We ran PET-OMat-S (machine-learned potential) on Pd incorporated on the Ir sublattice (PdIr) in A15 Nb3Ir (sublattice concentration 1/8) and found that its ΔE_sub is 1.17 eV.

We ran PBE+D3(BJ) on As incorporated on the Se sublattice (AsSe) in HfSSe (No. 187) (sublattice concentration 1/8) (remark: doubtful) and found that its electronic DOS in a window of about ±0.4 eV centered on the Fermi energy is 0.298 states/eV per atom.

We ran PET-OMAD-S (machine-learned potential) on the niobium boride Nb3B2 (No. 127) and found that its atomic volume is 12.4 Å³ per atom.

When a neutral Ge-on-Si antisite defect (GeSi) (site 1 of 3) in ordered Ge1.5Si1.5N4 (No. 6) (28-atom simulation cell) is calculated with HSE06@PBE, the computed widest gap in the density of states around E_F is 4.800 eV and the computed gap between the highest occupied and lowest unoccupied levels is 4.800 eV.